Simulation summary

When an alpha-cristobalite germanium dioxide(101) slab (space group No. 92) (4.1 Å thick film) is calculated with HISS, the electron affinity is 3.8 eV. We ran HSE06 on an AlCuIrRu(110) slab (space group No. 99) (6.1 Å thick film) and found that its work function is 4.8 eV. We ran r²SCAN on NiCuAl2 (space group Cm) and found that its lattice constant a is 4.714 Å, its lattice constant b is 2.721 Å and its lattice constant c is 8.295 Å. When InKO<sub>2</sub> (space group No. 194) is calculated with PBEsol, the mean electron effective mass is 0.31 electron masses. We ran PBEsol+DMFT on phosphorus replacing carbon in AsC<sub>2</sub>Cr<sub>4</sub>Ge (space group No. 187) (site fraction 1/8) and found that its largest lasting moment of a d shell in the paramagnet is 0.866 μB and its largest instantaneous moment of a d shell is 2.129 μB. We ran HISS on a neutral indium antisite on the lutetium site in Ba<sub>2</sub>InLuSe<sub>5</sub> (space group No. 4) (periodic cell with 36 atoms) and found that its calculated widest gap near the Fermi level is 2.376 eV and its calculated gap between filled and empty levels is 2.376 eV. When a Hf<sub>5</sub>In<sub>2</sub>(100) slab (space group No. 12) (18.9 Å thick film) is calculated with HSE06 (remark: doubtful: it includes the strain energy of another functional's geometry), the surface energy is 2.0 J/m². We ran r²SCAN on Ag<sub>5</sub>Mg<sub>4</sub>Zn (space group No. 123) and found that its lattice constant a is 3.284 Å, its lattice constant c is 16.19 Å, its density is 6.673 g/cm³, its mean distance to the nearest neighbour is 2.820 Å and its shortest distance between two atoms is 2.747 Å. We ran HSE06 on nitrogen replacing sulfur in AuGaS<sub>2</sub> (space group No. 166) (site fraction 1/14) (remark: doubtful: it includes the strain energy of another functional's geometry) and found that its substitution energy is 3.1 eV. We ran r²SCAN on Mg3Cd5Te8 (space group Pm) and found that its lattice constant a is 7.992 Å, its lattice constant b is 4.617 Å and its lattice constant c is 15.28 Å. We ran r²SCAN on As substituting for Nb in Nb2AlC MAX phase (space group P63/mmc) (1 in 16) and found that its substitution energy is 4.3 eV. When AsSe<sub>2</sub> (space group No. 5) is calculated with r²SCAN, the calculated smallest direct gap is 1.638 eV. When a neutral aluminum antisite on the copper site in AgAl<sub>4</sub>Cu (space group No. 156) (periodic cell with 24 atoms) is calculated with r2SCAN+D3(BJ), the density of states within about 0.4 eV of the Fermi level is 0.280 states/eV per atom. When Li substituting for Cu in Hf4CuGaC2 (space group P-6m2) (1 in 4) is calculated with r²SCAN, the substitution energy is 0.7 eV. When Zr substituting for Ti in TiPd2Zn (space group I4/mmm) (1 in 8) is calculated with PBEsol (remark: doubtful: the average over energy may be far from the value at the Fermi level itself, and can even change the other way), the density of states within about 0.4 eV of the Fermi level is 0.713 states/eV per atom. When a RhTaZr<sub>2</sub>(110) slab (space group No. 123) (4.6 Å thick film) is calculated with LDA, the work function is 3.3 eV.